Computed values

TbFe4Al8 (space group I4/mmm) | r2SCAN meta-GGA (remark: 4f moments left out) | maximum atomic magnetic moment μ$_{max}$: 2.01 μ_B | net magnetization: 0.43 T | modulus of the electron spin polarization P(E$_F$): 45 % | energy of the lowest non-ferromagnetic order relative to the ferromagnetic state: 8 meV per magnetic atom
monoclinic ordered Mg$_{0.4}$Cd$_{0.6}$Te$_{0.2}$S$_{0.8}$ (space group C2) | r2SCAN meta-GGA | enthalpy of formation: -1.0 eV per atom
Fe6Ga2N (space group P4/mmm) | r2SCAN meta-GGA | maximum atomic magnetic moment μ$_{max}$: 2.72 μ_B | net magnetization: 0.62 T | modulus of the electron spin polarization P(E$_F$): 11 % | energy of the lowest non-ferromagnetic order relative to the ferromagnetic state: -31 meV per magnetic atom
rhombohedral CeB$_2$C (space group R$\bar{3}$m), spin polarization neglected | r2SCAN meta-GGA | shear modulus: 123 GPa | Young's modulus of elasticity: 297 GPa